Calculated properties

baddeleyite-type HfO2, Ba_Hf–S_O complex, charge -1, spin 1/2, on the O site with 3 Hf at a mean 2.08 Å, about C1 symmetry, nucleus: O with 3 Hf at 2.10 to 2.15 Å, 2.54 Å from the atom with the most spin by r2SCAN on HSE06 geometries (remark: this charge is never the stable one) => eQV_zz/h at the ¹⁷O nucleus 1.51 MHz, Voronoi spin population of the atom 0.052 electrons
β-Si3N4, Si_N–H_i complex, on the N site with 3 Si neighbours at a mean 1.74 Å, net spin 1 μB at charge -1 and 0 μB at charge -2, in a metastable form at charge -1 by DD-r2SCAN (remark: one charge is never the lowest (negative U); the pair isn't bound at some charges; such barriers missed their lab check, and real ones can be far lower) => classical e⁻ capture barrier (CCD curve crossing, q_initial = -1) 0.37 eV, E_b (Marcus), electron capture, q = -1 0.49 eV, nonradiative hole capture barrier in the Marcus approximation, charge state -2 before capture 1.48 eV
bare Ge(100), with buckled dimers (p(2×2)), C atom (bonded to H and 2 C; C-C 1.38 to 1.48 Å) of intact adsorbed Pt(MeCp)Me3, coverage 0.78 per nm² by PBEsol ΔSCF on r2SCAN+rVV10 geometries (remark: its lab check passed, but had no case like this; partly dissociated, with a bond stretched by over 18%; at best metastable, as a reacted form is lower; less sure, as electrons probably drifted into a level that the hole pulls down) => C 1s binding energy (referenced to the vacuum level of the adsorbate-free surface, calibrated to one measured line) 289.19 eV
vacant O site near the amorphous HfO2/monolayer MoS2 interface, 6.1 Å into the amorphous HfO2 from interface 2, at a site bonded to 3 Hf by TASK (remark: one site in one model; shallow levels aren't counted; a lower structure may be missing) => energetically favoured defect charge q throughout the energy gap of single-layer MoS2 2 e
NbC (Fm-3m), dissolved Mn, rich limits set by the pure elements or spontaneous vacancies, ignoring other compounds by optB86b-vdW on r2SCAN geometries (remark: not checked against measurements; this route is in doubt) => equilibrium E_a for interstitial diffusion from the ground-state site, Nb-rich 5.11 eV, equilibrium E_a for interstitial diffusion from the ground-state site, C-rich 5.23 eV
Si2H6 adsorbed on Si-terminated C54-TiSi2(111) precovered with 3.9 (Cp) per nm², 1.82 nm² cell by rev-vdW-DF2 (remark: this method missed its lab check on clean surfaces; the layer has a lower arrangement that the search missed) => E_ad (negative = bound) -0.35 eV
O in place of N at the 180° domain wall on (11-20) in wurtzite GaN, the armchair inversion boundary, charge +1, one defect per 114 Å² of wall, wall moving held flat by HSE06 on r2SCAN+rVV10 geometries (remark: not checked against measurements; uncorrected for its images' field, which can attract the wall) => domain-wall step barrier through the defect, easier direction 2.122 eV, E_a for the wall step through the defect, harder direction 2.122 eV, highest overall energy barrier for domain-wall motion past the defect in the easier direction 2.429 eV, overall migration barrier of the domain wall past the defect in the harder direction 2.429 eV
α-Al2O3 (R-3c), C on O's site next to Ga on Al's site, charge +3, spin 1/2, about C1 symmetry, nucleus: O with 1 C at 1.42 Å and 3 Al at 1.95 to 2.08 Å, 1.42 Å from the atom with the most spin by r2SCAN on HSE06 geometries (remark: in a test radical the isotropic part was over 25% off the all-electron value) => Fermi contact hyperfine coupling a_iso of ¹⁷O -16.5 MHz, ¹⁷O dipolar hyperfine coupling T (A∥ = a_iso + 2T) -13.3 MHz
amorphous In2O3, O atom (bonded to 4 In at 2.17 to 2.46 Å), defect-free, quenched sample 7 by HSE06 on r2SCAN geometries (remark: such values missed their lab check; a learned potential made the glass) => oxygen-17 quadrupolar coupling C_Q 3.70 MHz
reaction Ru(acac)3* + O* → Ru(CH3C(O)CHC(CH2)O)(acac)2* + OH* on Ru(0001) precovered with 5.0 O per nm², 1.59 nm² cell, acac: acetylacetonate by r2SCAN+rVV10//rev-vdW-DF2 (remark: the same calculation in rev-vdW-DF2 missed its lab check on clean surfaces' barriers) => activation barrier from reactants adsorbed at infinite separation 1.23 eV
the reaction MoO2Br2* → MoOBr2* + O* on Mo(110) precovered with 10.7 NH per nm², 1.12 nm² cell by harmonic transition-state theory on r2SCAN+rVV10//rev-vdW-DF2 (remark: the same calculation in rev-vdW-DF2 missed its lab check on clean surfaces' barriers; the layer rearranges into a higher form than its reference, and a lower one may exist; the barrier may be far too high, as the path may not begin at the reactant's lowest pose; may be too fast, as any rise to the separated fragments isn't counted) => log10 of the forward rate coefficient in s⁻¹ at 200 °C 0.4, log10 of the forward rate coefficient in s⁻¹ at 300 °C 2.5, log10 of the forward rate coefficient in s⁻¹ at 400 °C 4.0
interstitial Ag impurity in hydrogenated silicon carbonitride dielectric (amorphous SiCN:H, [H] = 21 at.%), charge +1, mean over cells by r2SCAN (remark: the glass is a bond-switching model; the guest binds to a flaw of the glass in some cells) => Q_Bader(Ag) at the initial minimum of the migration path 0.53 e, M_tot (initial state of migration) 0.0 μ_B, shortest interatomic distance to Ag in the initial state of migration 1.96 Å, strain energy of the glass in the initial state of migration -0.60 eV
amorphous In-Zn oxide (In:Zn = 5:1), O atom (bonded to 3 In at 2.10 to 2.12 Å), defect-free, quenched sample 6 by HSE06 on r2SCAN geometries (remark: such values missed their lab check; a learned potential made the glass) => oxygen-17 quadrupolar coupling C_Q 5.16 MHz
CuAl2 (I4/mcm, #140), Mn_Cu-O_i pair, θ phase structure, 96-site supercell by r2SCAN => Mn–O separation in the most stable configuration found 3.84 Å
Ta (P4_2/mnm, #136), B diffusing interstitially, at the highest saddle for diffusion in three dimensions, B next to 5 Ta by r2SCAN (remark: rough, from a coarse k-mesh) => relaxation volume 9.5 Å³
amorphous oxide of In and Ga in the atomic ratio 1:2, O atom (neighbours Ga at 1.87 Å (which has 4 O), Ga at 1.92 Å (4 O), In at 2.13 Å (4 O); 4.08 Å from the defect) at an O vacancy holding one H (charge 0; as H on metal; the missing O was bonded to 4 In; nearest metals In at 2.0 Å, In at 2.3 Å, In at 2.4 Å, Ga at 3.4 Å and Ga at 3.6 Å) by LAK on r2SCAN geometries (remark: not checked against measurements; a learned potential made the glass; it may ionize in a larger cell; this form is never the stable one in HSE06) => ¹⁷O isotropic hfcc -142 MHz, ¹⁷O HFC tensor principal value of least magnitude -137 MHz, intermediate-magnitude principal component of the oxygen-17 hyperfine interaction -137 MHz, principal value of A(¹⁷O) with the largest magnitude -152 MHz